{"compound": "La2AlSi", "space_group": "P21/m", "system": "(100) surface, 5.8 Å film", "method": "OFR2", "electronic density of states near the Fermi level (within about 0.2 eV) [states/eV per atom]": 1.392}
{"compound": "Sc6Al2O", "space_group": "Fm-3m", "system": "(111) face, t_film = 20.2 Å", "method": "HSE06", "electronic density of states near the Fermi level (within about 0.2 eV) [states/eV per atom]": 0.796}
{"compound": "CaPt4Ge2", "space_group": "P42/mnm", "system": "(001) surface, 9.8 Å film", "method": "HSE06", "remark": "doubtful", "electronic density of states near the Fermi level (within about 0.2 eV) [states/eV per atom]": 0.323}
{"compound": "Pd2Bi", "space_group": "P-62m", "system": "(10-10) surface, 20.0 Å film", "method": "BEEF-vdW", "electronic density of states near the Fermi level (within about 0.2 eV) [states/eV per atom]": 0.504}
{"compound": "BaMgGa3", "system": "(100) thin film, around 14 Å in thickness", "method": "HSE06", "electronic density of states near the Fermi level (within about 0.2 eV) [states/eV per atom]": 0.377}
{"compound": "Fe7Co", "space_group": "Fmmm", "method": "r²SCAN", "remark": "doubtful: it relaxed to a cell whose proportions differ from the given one's by over 8%", "electronic density of states near the Fermi level (within about 0.2 eV) [states/eV per atom]": 0.587, "spin polarization near the Fermi level [%]": -54.97, "maximum site-projected spin moment [μB]": 2.895}
{"compound": "PdFeTe2", "space_group": "P-3m1", "system": "(11-20) face, t_film = 8.0 Å", "method": "PBEsol", "electronic density of states near the Fermi level (within about 0.2 eV) [states/eV per atom]": 0.898, "spin polarization near the Fermi level [%]": -16.58, "maximum site-projected spin moment [μB]": 1.216}
{"compound": "La3Pd", "system": "(100) thin film, ~7 Å thick, outermost La replaced by Y", "method": "LDA", "electronic density of states near the Fermi level (within about 0.2 eV) [states/eV per atom]": 1.195}
{"compound": "PdGa", "space_group": "P213", "system": "(001) face, t_film = 12.2 Å", "method": "HSE06", "electronic density of states near the Fermi level (within about 0.2 eV) [states/eV per atom]": 0.218}
{"compound": "Au2Pd3Sn2", "space_group": "C2/m", "method": "HSE06", "electronic density of states near the Fermi level (within about 0.2 eV) [states/eV per atom]": 0.252}
{"compound": "Cu3Sn", "system": "(001) thin film, ~10 Å thick, outermost Sn replaced by Ti", "method": "HSE06", "electronic density of states near the Fermi level (within about 0.2 eV) [states/eV per atom]": 0.494}
{"compound": "InSbTe4", "space_group": "C2/m", "method": "PBEsol", "electronic density of states near the Fermi level (within about 0.2 eV) [states/eV per atom]": 0.580}
{"compound": "TbNi2B2C", "space_group": "I4/mmm", "system": "(100) face, t_film = 7.0 Å", "method": "HSE06", "electronic density of states near the Fermi level (within about 0.2 eV) [states/eV per atom]": 0.309, "spin polarization near the Fermi level [%]": 2.92, "maximum site-projected spin moment [μB]": 5.982}
{"compound": "CeTeCl", "space_group": "P4/nmm", "system": "(001) face, t_film = 8.1 Å", "method": "WC", "electronic density of states near the Fermi level (within about 0.2 eV) [states/eV per atom]": 3.395, "spin polarization near the Fermi level [%]": 99.58, "maximum site-projected spin moment [μB]": 1.001}
{"compound": "CoPt2Cu4", "space_group": "Immm", "system": "(100) face, t_film = 5.3 Å", "method": "PBEsol", "electronic density of states near the Fermi level (within about 0.2 eV) [states/eV per atom]": 0.820, "spin polarization near the Fermi level [%]": -60.74, "maximum site-projected spin moment [μB]": 1.959}
{"compound": "Au3Sb2", "space_group": "Pbam", "system": "(010) face, t_film = 4.2 Å", "method": "MVS", "remark": "doubtful", "electronic density of states near the Fermi level (within about 0.2 eV) [states/eV per atom]": 0.319}
{"compound": "USeTe", "space_group": "Pnma", "system": "(110) face, t_film = 5.5 Å", "method": "LDA", "electronic density of states near the Fermi level (within about 0.2 eV) [states/eV per atom]": 2.113, "spin polarization near the Fermi level [%]": 81.81, "maximum site-projected spin moment [μB]": 1.997}
{"compound": "IrSn4", "space_group": "P4/nbm", "system": "(100) face, t_film = 9.5 Å", "method": "TASK", "remark": "doubtful", "electronic density of states near the Fermi level (within about 0.2 eV) [states/eV per atom]": 0.548}
{"compound": "Zr4IrPt", "space_group": "P4/mcc", "system": "(101) surface, 6.3 Å film", "method": "HSE06", "electronic density of states near the Fermi level (within about 0.2 eV) [states/eV per atom]": 0.665}
{"compound": "Ir3Co4Pt", "space_group": "P4mm", "method": "PBEsol", "electronic density of states near the Fermi level (within about 0.2 eV) [states/eV per atom]": 1.250, "spin polarization near the Fermi level [%]": -15.33, "Voigt–Reuss–Hill shear modulus [GPa]": 151.7, "E_Hill [GPa]": 387.3, "C11 [GPa]": 538.6, "C12 [GPa]": 137.7}
{"compound": "RhPdAs", "space_group": "P-62m", "system": "(10-10) face, t_film = 11.1 Å", "method": "PBEsol", "electronic density of states near the Fermi level (within about 0.2 eV) [states/eV per atom]": 0.409}
{"compound": "La6AuAg2", "space_group": "P-3m1", "method": "MS1", "electronic density of states near the Fermi level (within about 0.2 eV) [states/eV per atom]": 0.900}
{"compound": "ordered ZrZnGa0.5Al0.5", "space_group": "P-6m2", "system": "(11-20) face, t_film = 4.3 Å", "method": "r²SCAN", "electronic density of states near the Fermi level (within about 0.2 eV) [states/eV per atom]": 0.902}
{"compound": "AgNiO2", "system": "(001) film, about 7 Å thick (on the ordered crystal's own axes), with Cu for the outermost Ag", "method": "r²SCAN", "electronic density of states near the Fermi level (within about 0.2 eV) [states/eV per atom]": 0.341, "spin polarization near the Fermi level [%]": 68.72, "maximum site-projected spin moment [μB]": 1.101}
{"compound": "Al", "space_group": "P4132", "system": "(001) surface, 8.7 Å film", "method": "r2SCAN+D4", "electronic density of states near the Fermi level (within about 0.2 eV) [states/eV per atom]": 0.363}
{"compound": "Nb4B2SnGe", "space_group": "P-6m2", "system": "(11-20) surface, 8.2 Å film", "method": "PBEsol", "electronic density of states near the Fermi level (within about 0.2 eV) [states/eV per atom]": 0.527}
{"compound": "WMnNi2", "space_group": "I4/mmm", "system": "(100) surface, 5.3 Å film", "method": "PBEsol", "electronic density of states near the Fermi level (within about 0.2 eV) [states/eV per atom]": 0.913, "spin polarization near the Fermi level [%]": -14.79, "maximum site-projected spin moment [μB]": 3.681}
{"compound": "NbW2", "space_group": "Cmmm", "system": "(100) face, t_film = 4.8 Å", "method": "r²SCAN", "electronic density of states near the Fermi level (within about 0.2 eV) [states/eV per atom]": 1.028}
{"compound": "ScCl", "space_group": "R-3m", "system": "nanosheet, 1L", "method": "r2SCAN+D3(BJ)", "electronic density of states near the Fermi level (within about 0.2 eV) [states/eV per atom]": 1.647}
{"compound": "U2N3", "space_group": "P-3m1", "system": "(0001) face, t_film = 17.0 Å", "method": "rVV10", "electronic density of states near the Fermi level (within about 0.2 eV) [states/eV per atom]": 0.975, "spin polarization near the Fermi level [%]": 97.35, "maximum site-projected spin moment [μB]": 1.209}
{"compound": "LaFeCN", "space_group": "P4/nmm", "system": "(100) surface, 7.2 Å film", "method": "r2SCAN+rVV10", "electronic density of states near the Fermi level (within about 0.2 eV) [states/eV per atom]": 0.495}
{"compound": "Mg3La2Pd2", "space_group": "C2/m", "system": "(100) face, t_film = 9.6 Å", "method": "PBEsol", "electronic density of states near the Fermi level (within about 0.2 eV) [states/eV per atom]": 0.774}